Task: estimate the B3LYP-D3(BJ) saddle energies with OrbMol vibrations in transition-state theory and a hole-coating simulation result for MeB(NMe2)(OCH2CF3) at a temperature of 250 °C.
Answer: log10 of the exposure required to coat the hole, in Pa·s 7.11

Task: estimate the B3LYP-D3(BJ) saddle energies with OrbMol vibrations in transition-state theory and a hole-coating simulation result for Ge(iPr)Cl2(N(C(C)C)C(C)CF), 400 °C.
Answer: log10 of the exposure required to coat the hole, in Pa·s 4.60

Q: What does B3LYP-D3(BJ) saddle energies with OrbMol vibrations in transition-state theory and a hole-coating simulation give for (diethylamino)(dimethylamino)dimethylstannane at 200 °C?
A: The log10 of the exposure required to coat the hole, in Pa·s is 1.52.

Task: estimate the B3LYP-D3(BJ) saddle energies with OrbMol vibrations in transition-state theory and a hole-coating simulation result for Me2NGeCl3 (T = 450 °C).
Answer: log10 of the exposure required to coat the hole, in Pa·s 4.05 and log₁₀ of the coated fraction of the slower-reacting surface -0.06